Compound, System, Theory, Remark, Gallium-69 contact hyperfine constant [MHz], ⁶⁹Ga anisotropic hyperfine parameter b (A∥ = a + 2b) [MHz]
GaN, "phosphorus–vacancy complex (PN–VN), charge 0, spin 1/2, about Cs symmetry, nucleus: Ga with 3 N at 1.94 to 1.99 Å, with the most spin, mean of 2 alike", HSE06 hybrid DFT, the isotropic part lacks core polarization, 743, 36.3
β-Ga2O3, "nitrogen interstitial (N_i), charge +1, spin 1, about Cs symmetry, nucleus: Ga with 4 O at 1.79 to 2.01 Å, 2.69 Å from the atom with the most spin", r2SCAN on HSE06 geometries, the isotropic part lacks core polarization; in a test radical the isotropic part was over 25% off the all-electron value, 34.8, 5.52